interstitial H near the interface of amorphous HfO2 on monolayer WS2 (0.4 Å into the monolayer WS2 from interface 2, bonded to 1 O at charge +1, bonded to 1 Hf at charge -1) was studied in HISS (remark: one site in one model; one charge is only metastable; the same calculation in HSE06 missed its lab check), where its +1/0 transition energy above the valence-band top of single-layer WS<sub>2</sub> equals 4.46 eV and its +1/-1 transition energy above the valence-band top of single-layer WS<sub>2</sub> equals 2.99 eV.